Crystal	Space group	Case	Theory	Formation energy from the elements [eV atom⁻¹]
KI₃Cl₂	P2/c	-	r2SCAN+rVV10	-0.84
In₄MgNa₂	R3̄m	-	r²SCAN	-0.11
RhAsS	Pca2₁	-	r²SCAN	-0.74
Li₂Ge₂NbB₃O₁₂	I4̄	-	r²SCAN	-2.36
ScHg₂NaO₄	P2/m	-	r²SCAN	-1.74
HgCsF	P4/nmm	-	HSE	-1.69
BaLuPd2P2	P63/mmc	-	r²SCAN	-1.20
HfOBr	P4/nmm	non-spin-polarized	r2SCAN+rVV10	-2.21
Ir₃Zr₃Hf₂N	P4/mmm	-	r²SCAN	-1.07
Ga₃AsP₂	Imm2	-	r²SCAN	-0.50
BiNaCs₂Cl₆	I4/m	-	r2SCAN+rVV10	-1.94
KGeBrF₂	P2₁/m	-	r²SCAN	-2.14